formula; symmetry; system; functional; remark; result
alpha-Li₂O; -; +4.5% uniaxial deformation along [001], cell otherwise fixed; BEEF-vdW; -; "elastic strain energy 11.36 meV atom⁻¹; applied uniaxial stress (σ > 0 for tension) 9.133 GPa"
Zn₂SSe; R3m; (0001) plane strained biaxially by +2%, remaining dimensions unchanged; DFT-r2SCAN; -; "elastic strain energy 8.277 meV atom⁻¹; average in-plane normal stress (+ tensile, − compressive) 3.149 GPa"
BaSiN₂; I-42d; +1.6% (110) biaxial strain; SCAN; -; "elastic strain energy 3.330 meV atom⁻¹; average in-plane normal stress (+ tensile, − compressive) 2.436 GPa"
InAlN₂; P3m1; (11-20) plane strained biaxially by +1%, remaining dimensions unchanged; DFT-PBEsol; -; "elastic strain energy 3.038 meV atom⁻¹; average in-plane normal stress (+ tensile, − compressive) 3.783 GPa"
GaAl₂NP₂; P3m1; +1% (0001) biaxial strain; PET-OMAD-S (machine-learned potential); -; "elastic strain energy 2.006 meV atom⁻¹; average in-plane normal stress (+ tensile, − compressive) 1.880 GPa"
ZrNiCuAl; F-43m; (001) plane strained biaxially by +1.5%, remaining dimensions unchanged; EAM (force field); -; "elastic strain energy 4.103 meV atom⁻¹; average in-plane normal stress (+ tensile, − compressive) 2.820 GPa"
SnSi₃; P-6m2; +0.5% uniaxial strain parallel to [0001]; PET-OMat-S (machine-learned potential); -; "elastic strain energy 0.228 meV atom⁻¹; applied uniaxial stress (σ > 0 for tension) 0.639 GPa"
Au; Fm-3m; -1.5% uniaxial strain parallel to [001]; OFR2; doubtful: the k-mesh, or the interpolation on it, may be too coarse; "elastic strain energy -0.574 meV atom⁻¹; applied uniaxial stress (σ > 0 for tension) 0.152 GPa"
AuSiAs; R3m; +3% uniaxial strain parallel to [11-20]; optB88-vdW; -; "elastic strain energy 5.621 meV atom⁻¹; applied uniaxial stress (σ > 0 for tension) 2.497 GPa"
SrMg₂H₆; P-31m; -1.5% (11-20) biaxial strain; DFT (LDA); -; "elastic strain energy 1.119 meV atom⁻¹; average in-plane normal stress (+ tensile, − compressive) -0.987 GPa"
rhombohedral LaGaO₃; R-3c; +1.2% uniaxial strain parallel to [1-100]; PET-OMat-S (machine-learned potential); -; "elastic strain energy 1.077 meV atom⁻¹; applied uniaxial stress (σ > 0 for tension) 2.351 GPa"
BeCu₂SnTe₄; I-4; -0.8% uniaxial strain parallel to [100]; DFT-r2SCAN; -; "elastic strain energy 0.264 meV atom⁻¹; applied uniaxial stress (σ > 0 for tension) -0.388 GPa"